r²SCAN gives the Ti_Hf–N_i pair in monoclinic HfO2 in #14 (total spin moment of 1 μB in the 0 charge state and 0 μB in the -1 charge state) (remark: one charge is never the lowest (negative U); such values missed their lab check) an emission width at 0 K (electron capture at charge 0) of 0.55 eV.
DD-r2SCAN gives the P_C–V_C pair in 4H-SiC (hexagonal and quasi-cubic C sites, net spin 1 μB at charge +2 and 0 μB at charge +1, metastable configuration at charge +2) (remark: such values missed their lab check) an emission width at 0 K (electron capture at charge +2) of 0.40 eV and an emission width at 0 K (hole capture at charge +1) of 0.41 eV.